DFT results

- TiMnGa₂ (P4/mmm, tetragonal): r2SCAN meta-GGA electric field gradient Vzz at Ti 3.18 ×10²¹ V/m², Ti quadrupolar asymmetry parameter ηQ 0.00, modulus of the titanium nuclear quadrupole coupling e²Qq/h 19.0 MHz, highest-frequency Ti NQR line 4.06 MHz, electric field gradient Vzz at Mn 4.14 ×10²¹ V/m², Mn quadrupolar asymmetry parameter ηQ 0.00
- Cu2GaSe2S (Cc): r2SCAN meta-GGA electric field gradient Vzz at Ga -2.83 ×10²¹ V/m², Ga quadrupolar asymmetry parameter ηQ 0.72, modulus of the gallium nuclear quadrupole coupling e²Qq/h 11.7 MHz, highest-frequency Ga NQR line 6.34 MHz, electric field gradient Vzz at S 5.51 ×10²¹ V/m², S quadrupolar asymmetry parameter ηQ 0.17
- Sr₄AuN (I4₁/a, tetragonal): r2SCAN meta-GGA electric field gradient Vzz at Sr -13.0 ×10²¹ V/m², Sr quadrupolar asymmetry parameter ηQ 0.42, modulus of the strontium nuclear quadrupole coupling e²Qq/h 96.1 MHz, highest-frequency Sr NQR line 15.8 MHz, electric field gradient Vzz at N 1.59 ×10²¹ V/m², N quadrupolar asymmetry parameter ηQ 0.00
- C8H8N2O2S4Zn (P-1): r2SCAN+rVV10 electric field gradient Vzz at Zn -6.50 ×10²¹ V/m², Zn quadrupolar asymmetry parameter ηQ 0.23, modulus of the zinc nuclear quadrupole coupling e²Qq/h 19.2 MHz, highest-frequency Zn NQR line 5.69 MHz
- Tl2PbO4 (Fd-3m): r2SCAN meta-GGA electric field gradient Vzz at Tl -12.9 ×10²¹ V/m², Tl quadrupolar asymmetry parameter ηQ 0.00, electric field gradient Vzz at Pb 0.00 ×10²¹ V/m², electric field gradient Vzz at O -0.87 ×10²¹ V/m², O quadrupolar asymmetry parameter ηQ 0.00, modulus of the oxygen nuclear quadrupole coupling e²Qq/h 0.540 MHz
- NdTiO3 (Pnma): r2SCAN+U electric field gradient Vzz at Ti 6.78 ×10²¹ V/m², Ti quadrupolar asymmetry parameter ηQ 0.64, modulus of the titanium nuclear quadrupole coupling e²Qq/h 40.5 MHz, highest-frequency Ti NQR line 8.31 MHz
- Ca₃CuGa₃Ge₂ (P6̄2m, hexagonal): r2SCAN meta-GGA electric field gradient Vzz at Ge -16.7 ×10²¹ V/m², Ge quadrupolar asymmetry parameter ηQ 0.00, modulus of the germanium nuclear quadrupole coupling e²Qq/h 79.3 MHz, highest-frequency Ge NQR line 13.2 MHz
- FeCo2CuN (P4/mmm): r2SCAN meta-GGA electric field gradient Vzz at Cu -0.17 ×10²¹ V/m², Cu quadrupolar asymmetry parameter ηQ 0.00, modulus of the copper nuclear quadrupole coupling e²Qq/h 0.889 MHz, highest-frequency Cu NQR line 0.445 MHz, electric field gradient Vzz at N -0.03 ×10²¹ V/m²
- K2LiAlP2 (Ibam): r2SCAN meta-GGA electric field gradient Vzz at K -0.67 ×10²¹ V/m², K quadrupolar asymmetry parameter ηQ 0.21, modulus of the potassium nuclear quadrupole coupling e²Qq/h 0.971 MHz, highest-frequency K NQR line 0.489 MHz, electric field gradient Vzz at Li 0.125 ×10²¹ V/m², Li quadrupolar asymmetry parameter ηQ 0.07
- Ba₃BiZr₂O₉ (P3̄m1, trigonal): r2SCAN meta-GGA electric field gradient Vzz at Bi -0.97 ×10²¹ V/m², Bi quadrupolar asymmetry parameter ηQ 0.00, modulus of the bismuth nuclear quadrupole coupling e²Qq/h 9.86 MHz, highest-frequency Bi NQR line 1.64 MHz, electric field gradient Vzz at Zr 0.46 ×10²¹ V/m², Zr quadrupolar asymmetry parameter ηQ 0.00
- Ti₂V₂Mo (C2/m, monoclinic): r2SCAN meta-GGA electric field gradient Vzz at Ti -1.35 ×10²¹ V/m², Ti quadrupolar asymmetry parameter ηQ 0.48, modulus of the titanium nuclear quadrupole coupling e²Qq/h 8.06 MHz, highest-frequency Ti NQR line 1.69 MHz, electric field gradient Vzz at V 1.56 ×10²¹ V/m², V quadrupolar asymmetry parameter ηQ 0.01
- AuSn₃As (C2/m, monoclinic): r2SCAN+rVV10 electric field gradient Vzz at As 5.45 ×10²¹ V/m², As quadrupolar asymmetry parameter ηQ 0.96, modulus of the arsenic nuclear quadrupole coupling e²Qq/h 40.9 MHz, highest-frequency As NQR line 23.4 MHz
- Sr₂Pd₃O₈ (R3̄m, rhombohedral): r2SCAN meta-GGA electric field gradient Vzz at Sr -12.0 ×10²¹ V/m², Sr quadrupolar asymmetry parameter ηQ 0.00, modulus of the strontium nuclear quadrupole coupling e²Qq/h 88.8 MHz, highest-frequency Sr NQR line 14.8 MHz
- CaLaY₂Sb₄ (P2/m, monoclinic): r2SCAN+rVV10 electric field gradient Vzz at Ca -0.09 ×10²¹ V/m², Ca quadrupolar asymmetry parameter ηQ 0.43, modulus of the calcium nuclear quadrupole coupling e²Qq/h 0.085 MHz, highest-frequency Ca NQR line 0.018 MHz, electric field gradient Vzz at La 0.65 ×10²¹ V/m², La quadrupolar asymmetry parameter ηQ 0.06
- Sc₄SnSbN₂ (P6̄m2, hexagonal): r2SCAN meta-GGA electric field gradient Vzz at N 0.13 ×10²¹ V/m², N quadrupolar asymmetry parameter ηQ 0.00, modulus of the nitrogen nuclear quadrupole coupling e²Qq/h 0.063 MHz, highest-frequency N NQR line 0.047 MHz
- Cs₂SrCu₂Cl₆ (C2/m, monoclinic): r2SCAN+rVV10 electric field gradient Vzz at Cs 0.78 ×10²¹ V/m², Cs quadrupolar asymmetry parameter ηQ 0.96, modulus of the cesium nuclear quadrupole coupling e²Qq/h 0.065 MHz, highest-frequency Cs NQR line 0.012 MHz, electric field gradient Vzz at Sr -2.12 ×10²¹ V/m², Sr quadrupolar asymmetry parameter ηQ 0.49
- K2BaGeSe4 (I-42m): r2SCAN+rVV10 electric field gradient Vzz at Se 36.4 ×10²¹ V/m², Se quadrupolar asymmetry parameter ηQ 0.12
- CsSnPO₄ (Pnma, orthorhombic): r2SCAN meta-GGA electric field gradient Vzz at Cs 10.0 ×10²¹ V/m², Cs quadrupolar asymmetry parameter ηQ 0.67, modulus of the cesium nuclear quadrupole coupling e²Qq/h 0.830 MHz, highest-frequency Cs NQR line 0.169 MHz, electric field gradient Vzz at Sn -24.0 ×10²¹ V/m², Sn quadrupolar asymmetry parameter ηQ 0.04
- CaHgSn (P6₃mc, hexagonal): r2SCAN meta-GGA electric field gradient Vzz at Ca 0.36 ×10²¹ V/m², Ca quadrupolar asymmetry parameter ηQ 0.00, modulus of the calcium nuclear quadrupole coupling e²Qq/h 0.351 MHz, highest-frequency Ca NQR line 0.075 MHz, electric field gradient Vzz at Sn 4.01 ×10²¹ V/m², Sn quadrupolar asymmetry parameter ηQ 0.00
- Na2PbV2O7 (R32): r2SCAN meta-GGA electric field gradient Vzz at V 1.26 ×10²¹ V/m², V quadrupolar asymmetry parameter ηQ 0.00, modulus of the vanadium nuclear quadrupole coupling e²Qq/h 1.58 MHz, highest-frequency V NQR line 0.339 MHz
- Tl₃La₂MnS₆ (C2/m, monoclinic): r2SCAN+rVV10 electric field gradient Vzz at La 7.23 ×10²¹ V/m², La quadrupolar asymmetry parameter ηQ 0.24, modulus of the lanthanum nuclear quadrupole coupling e²Qq/h 36.0 MHz, highest-frequency La NQR line 7.67 MHz, electric field gradient Vzz at Mn 1.54 ×10²¹ V/m², Mn quadrupolar asymmetry parameter ηQ 0.35
- C₆H₇K₂NO₉S (P1̄, triclinic): r2SCAN+rVV10 electric field gradient Vzz at N 2.28 ×10²¹ V/m², N quadrupolar asymmetry parameter ηQ 0.97, modulus of the nitrogen nuclear quadrupole coupling e²Qq/h 1.13 MHz, highest-frequency N NQR line 1.12 MHz, electric field gradient Vzz at S 6.82 ×10²¹ V/m², S quadrupolar asymmetry parameter ηQ 0.08
- Ba2Ag3Al4Ge (P-4m2): r2SCAN meta-GGA electric field gradient Vzz at Ba -4.23 ×10²¹ V/m², Ba quadrupolar asymmetry parameter ηQ 0.67, modulus of the barium nuclear quadrupole coupling e²Qq/h 24.2 MHz, highest-frequency Ba NQR line 13.0 MHz, electric field gradient Vzz at Ge -9.21 ×10²¹ V/m², Ge quadrupolar asymmetry parameter ηQ 0.00
- Mg4GeS6 (Cc): r2SCAN meta-GGA electric field gradient Vzz at Ge 2.12 ×10²¹ V/m², Ge quadrupolar asymmetry parameter ηQ 0.65, modulus of the germanium nuclear quadrupole coupling e²Qq/h 10.0 MHz, highest-frequency Ge NQR line 1.61 MHz